According to r2SCAN, MoNi6In (P4/mmm, #123) has a 300 K lattice-scattering resistivity in the basal plane of 42.61 μΩ cm, a phonon resistivity ρph parallel to c at T = 300 K of 53.17 μΩ cm, an EPC constant λ of 0.286 and a mean free path le of conduction electrons at 300 K of 3.973 nm. According to r2SCAN, Ta4GaZnC2 (P-6m2, #187) has a 300 K lattice-scattering resistivity in the basal plane of 22.31 μΩ cm, a phonon resistivity ρph parallel to c at T = 300 K of 67.03 μΩ cm, an EPC constant λ of 0.341 and a mean free path le of conduction electrons at 300 K of 7.131 nm. According to r2SCAN, Hf2RuAl3 (R-3m) has a 300 K lattice-scattering resistivity in the basal plane of 42.94 μΩ cm, a phonon resistivity ρph parallel to c at T = 300 K of 28.01 μΩ cm, an EPC constant λ of 0.538 and a mean free path le of conduction electrons at 300 K of 3.865 nm. According to PBEsol, HfNbCN (R3m, #160) has a 300 K lattice-scattering resistivity in the basal plane of 21.36 μΩ cm, a phonon resistivity ρph parallel to c at T = 300 K of 32.77 μΩ cm, an EPC constant λ of 0.749 and a mean free path le of conduction electrons at 300 K of 3.902 nm. According to PBEsol, BaAuIn2Ge (I4mm, #107) (constrained to the BaAuAl2Ge lattice) has a 300 K lattice-scattering resistivity in the basal plane of 14.85 μΩ cm, a phonon resistivity ρph parallel to c at T = 300 K of 46.21 μΩ cm, an EPC constant λ of 0.312 and a mean free path le of conduction electrons at 300 K of 12.36 nm. At the PBEsol level, TaMoN (P4/nmm, #129) shows a 300 K lattice-scattering resistivity in the basal plane of 8.246 μΩ cm, a phonon resistivity ρph parallel to c at T = 300 K of 49.04 μΩ cm, an EPC constant λ of 0.395 and a mean free path le of conduction electrons at 300 K of 16.09 nm. According to r2SCAN, HfNi6Al (P4/mmm) (on the lattice of HfNi6Sn) has a 300 K lattice-scattering resistivity in the basal plane of 21.88 μΩ cm, a phonon resistivity ρph parallel to c at T = 300 K of 29.29 μΩ cm, an EPC constant λ of 0.141 and a mean free path le of conduction electrons at 300 K of 12.06 nm. At the r2SCAN level, Ta2TiMoP4 (P3m1) (remark: doubtful) shows a 300 K lattice-scattering resistivity in the basal plane of 56.13 μΩ cm, a phonon resistivity ρph parallel to c at T = 300 K of 69.39 μΩ cm, an EPC constant λ of 0.205 and a mean free path le of conduction electrons at 300 K of 6.714 nm. At the PBEsol level, Hf3ZrCN3 (I4mm) (on the lattice of Hf3TiCN3) shows a 300 K lattice-scattering resistivity in the basal plane of 9.081 μΩ cm, a phonon resistivity ρph parallel to c at T = 300 K of 15.15 μΩ cm, an EPC constant λ of 0.482 and a mean free path le of conduction electrons at 300 K of 9.176 nm. According to r2SCAN, IrPd (P-6m2, #187) has a 300 K lattice-scattering resistivity in the basal plane of 27.37 μΩ cm, a phonon resistivity ρph parallel to c at T = 300 K of 21.75 μΩ cm, an EPC constant λ of 0.824 and a mean free path le of conduction electrons at 300 K of 2.459 nm. At the r2SCAN level, Ti3Mo3SnGe (R3, #146) (remark: doubtful) shows a 300 K lattice-scattering resistivity in the basal plane of 226.4 μΩ cm, a phonon resistivity ρph parallel to c at T = 300 K of 199.3 μΩ cm, an EPC constant λ of 1.177 and a mean free path le of conduction electrons at 300 K of 0.959 nm. At the r2SCAN level, LaRu2GeAs (I4mm, #107) shows a 300 K lattice-scattering resistivity in the basal plane of 45.62 μΩ cm, a phonon resistivity ρph parallel to c at T = 300 K of 15.17 μΩ cm, an EPC constant λ of 0.352 and a mean free path le of conduction electrons at 300 K of 6.836 nm. According to r2SCAN, CaRu2GeP (I4mm, #107) has a 300 K lattice-scattering resistivity in the basal plane of 29.50 μΩ cm, a phonon resistivity ρph parallel to c at T = 300 K of 22.34 μΩ cm, an EPC constant λ of 0.365 and a mean free path le of conduction electrons at 300 K of 6.208 nm. At the r2SCAN level, Pd2AuCu (P4/mmm, #123) shows a 300 K lattice-scattering resistivity in the basal plane of 2.909 μΩ cm, a phonon resistivity ρph parallel to c at T = 300 K of 3.404 μΩ cm, an EPC constant λ of 0.134 and a mean free path le of conduction electrons at 300 K of 37.87 nm. At the r2SCAN level, ScNb2Zn6 (P6/mmm) (remark: doubtful) shows a 300 K lattice-scattering resistivity in the basal plane of 75.26 μΩ cm, a phonon resistivity ρph parallel to c at T = 300 K of 52.34 μΩ cm, an EPC constant λ of 0.673 and a mean free path le of conduction electrons at 300 K of 2.816 nm. According to PBEsol, BaAuP (P6_3/mmc, #194) (remark: doubtful) has a 300 K lattice-scattering resistivity in the basal plane of 51.76 μΩ cm, a phonon resistivity ρph parallel to c at T = 300 K of 132.1 μΩ cm, an EPC constant λ of 0.152 and a mean free path le of conduction electrons at 300 K of 12.74 nm.